Computed values

Crystal & Case & Method & Remark & First VDE of the corresponding monoanion [eV] \\
\hline
gaseous CoOF2 & name: difluorooxocobalt & ωB97M-V//ωB97X-D3(BJ) & not checked against measurements; spin-contaminated & 4.75 \\
gaseous 2-C4F6 & name: hexafluoro-2-butyne & r2SCAN-D4//ωB97X-D3(BJ) & not checked against measurements & 2.54 \\